DFT results

| Crystal | Space group | System | Method | Density of electronic states g(E) within roughly 0.4 eV on either side of the Fermi level [states/eV per atom] |
|---|---|---|---|---|
| Ir4Cu | I4/m | Ag substituting for Cu, 1 in 8 | HSE06 hybrid DFT | 0.650 |